Task: estimate the optB88-vdW//rev-vdW-DF2 result for the transfer of one hydrogen atom from HCHO* to the surface, leaving HCO*, on Ir(111) initially covered with 1.9 Cp rings/nm² (1.61 nm² cell) (remark: the same calculation in rev-vdW-DF2 missed its lab check on clean surfaces' barriers; the layer has a lower arrangement that the search missed; any barrier to entering the layer is left out; the saddle is mainly another motion than the bond's breaking).
Answer: E_TS relative to the gas-phase reactant -0.84 eV

Task: estimate the PBEsol result for the band of the Ge-B stretch of BH2 bonded to Ge and Si (mixed with the wag of BH2 bonded to Ge and Si; bend of SiH bonded to B and two Si; the higher in wavenumber of 2 such; one mode per cell) at the reacting site after the step BH3(g) → BH2* + H* (at the two atoms of one dimer (bare Si and bare Ge)) on Si(001)-2×1 with adsorbed H on all spectator sites (2.4 nm² cell) (remark: other bonds also changed, which the equation doesn't show; the product may have lower forms).
Answer: mean internuclear distance r of the bonds taking part in the stretch 1.985 Å

Task: estimate the RPBE//rev-vdW-DF2 result for the reaction AlI3* → AlI2* + I* on Al-terminated γ-TiAl(110) precovered with 4.4 N(CH3)2 per nm² (1.37 nm² cell) (remark: the saddle has no imaginary mode on a rigid slab; the layer rearranges into a higher form than its reference, and a lower one may exist; any barrier to entering the layer is left out).
Answer: E_TS relative to the gas-phase reactant 2.43 eV

Q: What does B3LYP-D4/C-PCM with no outer waters give for aqueous-phase [Pd(C₂H₆NO)(H₂O)₂]+ (square planar, singlet, ligand bound by 1 alcohol O and 1 amine N; ligand, in any protonation state: ethanolamine)?
A: The internuclear distance between the most positively charged H and the O bonded to it is 0.973 Å, the ZPVE is 368.7 kJ mol⁻¹ and the number of atoms coordinated to Pd is 4.

Task: estimate the HSE06 result for interstitial O near the interface of orthorhombic HfO2(100) on amorphous SiO2 (4.8 Å into the amorphous SiO2 from interface 1, bonded to 2 Si at charge 0, bonded to 2 Si at charge -2) (remark: one site in one model; the defect moves or rebonds away from this site).
Answer: total spin moment in charge state 0 0.00 Bohr magnetons, nearest-neighbor distance of the O atom, to Si, charge state 0 1.596 Å and IAO atomic charge of O for the defect in charge state 0 -0.90 e

Q: What does HSE06 give for Sb substituting for La (Sb_La) in hexagonal La₂O₃ (charge +1, spin 1/2, about C3v symmetry, nucleus: La with 7 O at 2.34 to 2.66 Å, 3.65 Å from the atom with the most spin, mean of 3 alike) (remark: this charge is never the stable one)?
A: The spin density integrated over the atom's Voronoi cell is 0.002 electrons.

Q: What does PBE0-D3(BJ)//ωB97X-D3(BJ) give for the gas-phase protolysis NbClF4 + HCl → NbCl2F3 + HF (remark: the same calculation in ωB97M-V missed its lab check on activation energies; the saddle lies below the separated products)?
A: The activation enthalpy at 298 K relative to the separated reactants on the singlet surface is 20.7 kJ mol⁻¹.

Q: What does rev-vdW-DF2 give for the band of the antisymmetric Hf-O stretch of O bonded to three Hf (mixed with the antisymmetric Hf-O stretch of O bonded to two Hf; the highest in wavenumber of 3 such; one mode per cell) at the reacting site after the step O-H* + (O)2HfCl2* → (O)3HfCl* + HCl (earlier: HfCl4 binds at O-H and loses Cl as HCl, then the grafted group loses Cl as HCl to another O-H; one surface proton had also moved) on hydroxylated monoclinic HfO₂(001) slab carrying 7.6 bridging OH groups per square nanometer (1.1 nm² cell) (remark: such values missed their lab check in r2SCAN+rVV10; the product may have lower forms)?
A: The ω_harm is 711 1/cm.

Q: What does ωB97M-V//ωB97X-D3(BJ) give for the reactant complex of the gas-phase abstraction Ru(EtCp)2 + F → Ru(cyclo[C(CHCH3)CHCHCHCH])(EtCp) + HF (doublet) (remark: not checked against measurements)?
A: The H(298 K) − ΣH(free reactants, 298 K) is -169.9 kJ mol⁻¹.

Q: What does PBEsol ΔSCF on r2SCAN+rVV10 geometries give for a surface O atom (bonded to H and Si, and to Mn of the adsorbate; donating an H bond to O; 0.1 Å above the adsorbate-free surface's top heavy atom) beside the adsorbed product of the step O-Mn(EtCp)* + HCOOH → O-Mn(O2CH)* + EtCpH (earlier: Mn(EtCp)2 binds at O-H and loses EtCp as EtCpH) on (101) face of alpha-cristobalite SiO₂ carrying 4.9 hydroxyls per square nanometre as single silanols (coverage 0.61 per nm²) (remark: its lab check passed, but had no case like this; the product may have lower forms)?
A: The E_B(O 1s) (adsorbate-free surface E_vac = 0, calibrated to one experimental line) is 537.86 eV and the O 1s chemical shift referenced to the substrate's own O 1s line is -0.08 eV.

Task: estimate the r2SCAN with HSE06 band edges result for Mn substituting for Hf (Mn_Hf) in ordered Hf₀.₅Zr₀.₅O₂ (space group P1̄, triclinic) (an ordered alloy, in the growth that favours it most, with chemical potentials relative to the elements of -4 eV for Mn and -9.21 eV for Hf) (remark: a lower state may be missing; not checked against measurements).
Answer: formation energy (charge +3, Fermi level at VBM) 0.61 eV

Q: What does CCSD(T)//ωB97X-D3(BJ) give for the gas-phase ion-pair formation e⁻ + Mg(NEt2)(OH) → Mg(OH)⁻ + NEt2⁺ (rearranged) + e⁻ (remark: not checked against measurements)?
A: The thermodynamic energy threshold E_thr at 0 K is 7.05 eV.

Q: What does r²SCAN give for W (space group Pm3̄n, cubic) (A15 structure)?
A: The lattice constant a is 5.051 Å.
As measured, W (Pm-3n) has a = 5.051 Å (β-W (A15)).

Task: estimate the rev-vdW-DF2 result for the reaction Co(Me-amd)2* → Co(CH3NC(CH3)NCH2)(Me-amd)* + H* on Co/Si-terminated CoSi(100) precovered with 14.1 Si per nm² (1.56 nm² cell, Me-amd: N,N'-dimethylacetamidinate) (remark: this method missed its lab check on clean surfaces' barriers; the surface itself rearranges; the clean surface was searched harder than the layer; it binds differently on the clean surface).
Answer: E_TS(covered) − E_TS(clean), both relative to the gas phase 1.52 eV

Task: estimate the r²SCAN result for an O atom (bonded to 2 Ga and 1 Zn; 2.91 Å from the defect) at an O vacancy with one H 2.5 Å away (charge -1; as H on metal; the missing O was bonded to 2 Ga and 1 Zn; the metals nearest to the vacant site are Ga at 1.4 Å, Zn at 1.6 Å, Ga at 2.9 Å, Ga at 3.4 Å and Zn at 3.4 Å) in a-In–Ga–Zn–O with cation ratio In:Ga:Zn = 2:3:1 (remark: such values missed their lab check; a learned potential made the glass; metals trap two of the electrons, and in HSE06 such forms are almost never as stable as charge +1).
Answer: electric quadrupole coupling constant C_Q of the O-17 nucleus 5.60 MHz and EFG tensor asymmetry 0.87

Q: What does rev-vdW-DF2//r2SCAN+rVV10 give for the ligand transfer F* + HI → I* + HF, which hands I to a top Hf atom (originally bonded to 6 F) on amorphous-state HfF₄ (1.39 nm² cell) (remark: r2SCAN+rVV10 missed its lab check on barriers; one site of one small amorphous model)?
A: The barrier height measured from the adsorbed state is 0.57 eV, the E_TS relative to the separated reactants is 0.22 eV, the reverse activation energy from the adsorbed products is 0.16 eV and the overall activation barrier including product desorption (maximum energy increase from any state to a subsequent one) is 0.71 eV.

Task: estimate the HSE06 result for C substituting for O (C_O) in monoclinic O₂Zr (space group P2₁/c, monoclinic) (on the O site with 3 Zr neighbours at a mean 2.09 Å, net spin 1 μB at charge +5 and 0 μB at charge +4, in a metastable form at charge +4) (remark: it has rearranged away from the named sites; one charge is never the lowest (negative U); the host also self-traps holes; such values missed their lab check).
Answer: PL FWHM (0 K, hole capture, initial charge +4) 0.65 eV

Q: What does LAK on r2SCAN geometries give for an O atom (neighbours Ga at 1.84 Å (which has 4 O), Zn at 1.97 Å (4 O), In at 2.08 Å (3 O); 2.93 Å from the defect) at an O vacancy with one H 3.5 Å away (charge -1; as H on metal; the missing O was bonded to 1 In and 3 Zn; the metals nearest to the vacant site are In at 1.6 Å, In at 1.8 Å, Zn at 2.0 Å, Zn at 3.6 Å and In at 3.9 Å) in InGaZnO₄ quenched into the amorphous state at 270 K ps⁻¹ (remark: such values missed their lab check; a learned potential made the glass; metals trap two of the electrons, and in HSE06 such forms are almost never as stable as charge +1; includes a lasting rearrangement of the glass)?
A: The electric quadrupole coupling constant C_Q of the O-17 nucleus is 4.62 MHz and the EFG tensor asymmetry is 0.58.

Q: What does LAK give for Mg-for-Hf substitution in the TiN(001)/a-HfO₂/TiN(001) stack (2.4 Å from the electrode's outer plane at interface 1, at a site bonded to 1 N + 5 O, 8.6×10¹³ per cm²) (remark: one site in one model; not checked against measurements)?
A: The defect formation energy at the electrode's E_F, with hcp Mg and hcp Hf as reservoirs is 0.30 eV.

Q: What does rev-vdW-DF2 give for the reaction chd* → cyclo[CH2CHCHCHCHCH]* + H* on Ru(0001) precovered with 3.1 Me-amd per nm² (1.59 nm² cell, Me-amd: N,N'-dimethylacetamidinate, chd: 1,3-cyclohexadiene) (remark: this method missed its lab check on clean surfaces' barriers; it binds differently on the clean surface; the clean surface's cell may differ in width)?
A: The E_TS(covered) − E_TS(clean), both relative to the gas phase is 2.64 eV.

Q: What does HSE06 ΔSCF on r2SCAN+rVV10 geometries give for a C atom (in C2H5S; bonded to 3 H and C) of reacted EtSH (split into C2H5S (on Y) and H (on O)) on hydroxylated bixbyite Y2O3(111), with 3.1 bridging OH per nm² (coverage 0.52 per nm²) (remark: not checked against measurements; other products may be lower)?
A: The C 1s binding energy shift relative to C bonded to 3 H and C in gas-phase ethanethiol is -1.77 eV.

Task: estimate the RPBE + transition-state theory with a kT/h prefactor result for an In dangling bond on an In atom backed by two As and two O, near the interface of Al₂O₃ with In-terminated InAs(001) (1.0 Å into the InAs from interface 1, the upper cation-terminated (001) face of InAs against Al2O3, total charge 0, reaction: In-H → bare In + H in a nearby bond) (remark: one path at one site in one model; the bonds that change differ from those named; HSE06 and r2SCAN have different tops; a lower spin state wasn't relaxed; not checked against measurements).
Answer: log10(k_forward [s⁻¹]), ZPE included, at 125 °C -1.9, log10(k_forward [s⁻¹]), ZPE included, at 400 °C 4.4, common logarithm of the zero-point-corrected back-reaction rate in s⁻¹ at 125 °C -2.7 and common logarithm of the zero-point-corrected back-reaction rate in s⁻¹ at 400 °C 3.9

Q: What does BEEF-vdW on rev-vdW-DF2 geometries give for an ordered monolayer of the phosphonic acid C18H39O3P (R-PO(OH)2 → RPO3* + H2, R = octadecyl) on bare Al(111) (remark: this kind of calculation missed its lab check; at one density or more, the molecules pull a cation off the surface, and may etch it)?
A: The surface density that minimises the energy per adsorbed molecule (3.63, 4.15 and 4.84 compared) is 4.84 molecules/nm².

Task: estimate the r²SCAN result for P-for-Si substitutional defect at the coincidence heterointerface between C54 TiSi₂(001) and Ti-terminated TiN(111) (substituting on the most compressed Si site, one solute atom per 1.38 nm², matched at 7:19 surface cells, rotated by 4.2°, TiN strained by -3.1% and -3.6%, with a the shortest axis and c the longest) (remark: not checked against measurements; an idealized interface, with no sites tried inside the TiN; may not be fully relaxed; the host has moments that may be an artifact; the interface was relaxed in a higher electronic state).
Answer: solute segregation energy, referenced to a substitutional site in bulk TiSi₂ (negative values favour segregation) -0.06 eV

Task: estimate the rev-vdW-DF2 result for N₂H₄ adsorbed on the bare (111) facet of Pd (coverage 0.95 per nm², intact) (remark: the same calculation in r2SCAN+rVV10 missed its lab check).
Answer: adsorption energy E_ads (negative = exothermic) -1.25 eV

Task: estimate the r2SCAN-D4/SMD//B3LYP-D4 result for the aqueous cleavage of the Si-O bond of Si(GeH3)3-OH (a cluster model of SiGe) by HF2⁻ (3 further explicit waters, etchant at 1 mol/L, associative path) (remark: this method missed its lab check).
Answer: ΔG‡ at 25 °C (maximum rise in G from the reactants or any prior minimum) 46.5 kJ mol⁻¹ and log10 of the reaction rate per bond in 1/s from the Eyring equation at 25 °C with 1 M etchant 4.7

Q: What does r2SCAN+rVV10 give for the etch step (*Si)3CH + HF(g) → (*Si)3CF + H2(g) (HF replacing H) on SiC (4H polytype, (0001̄) surface, each top C singly H-terminated) (0.98 nm² cell) (remark: this method missed its lab check on barriers; on the hexagonally stacked one of this polytype's two terraces)?
A: The barrier height ΔE‡ above the adsorbed pre-reaction complex is 3.98 eV, the E_TS (relative to separated reactants) is 3.77 eV and the reverse activation energy relative to the adsorbed products is 2.45 eV.

Q: What does rev-vdW-DF2 give for the surface step Al(C₂H₅)* + H* → Al* + C₂H₆* on the Al/Ru-terminated RuAl(110) surface (remark: this method puts whole depositions too far uphill)?
A: The reaction energy for separately adsorbed reactants and products is 0.33 eV.

Task: estimate the transition-state theory on RPBE with r2SCAN+rVV10's prefactor result for a single Rh adatom on Ag(100) (remark: the same calculation in r2SCAN+rVV10 missed its lab check on barriers; the prefactor is assumed, and may be tenfold off).
Answer: surface exchange rate per path for the adatom at 25 °C 500000 s⁻¹, surface exchange rate per path for the adatom at 100 °C 1.2e+07 s⁻¹, surface exchange rate per path for the adatom at 250 °C 4.2e+08 s⁻¹ and surface exchange rate per path for the adatom at 400 °C 3.1e+09 s⁻¹

Q: What does RPBE on r2SCAN geometries give for Zr_Ti substitutional defect in amorphous Ru₅₀Ti₅₀ (mean over sites) (remark: the same calculation in r2SCAN missed its lab check; a learned potential made the glass; some hops don't start from their lowest state; only 1 site gave a value; sites were chosen for an easy hop of the host's atom)?
A: The activation energy of the vacancy hop relative to that of Ti itself (difference in barriers minus vacancy binding) is -0.59 eV.

Q: What does harmonic transition-state theory on RPBE//rev-vdW-DF2 give for the reaction Rh(C2H4)2(acac)* → Rh(CH3C(O)CHC(CH2)O)(C2H4)2* + H* on Rh(111) precovered with 6.4 CH3 per nm² (1.57 nm² cell, acac: acetylacetonate) (remark: the barrier may be too high, as the path starts above the reactants' lowest state; may be too fast, as any rise to the separated fragments isn't counted; the reactant is unbound in this method, so this means little)?
A: The log10 k_f(200 °C) in s⁻¹ is -16.9, the log10 k_f(300 °C) in s⁻¹ is -12.1 and the log10 k_f(400 °C) in s⁻¹ is -8.7.

Q: What does PBEsol ΔSCF on r2SCAN+rVV10 geometries give for an O atom (bonded to C, and to C of the surface) of intact adsorbed acetic acid on (2×1)-reconstructed bare diamond(100) surface with unbuckled dimers (coverage 0.99 per nm²) (remark: a lower magnetic state wasn't used; at best metastable, as a reacted form is lower)?
A: The E_B(O 1s) (adsorbate-free surface E_vac = 0, calibrated to one experimental line) is 537.33 eV.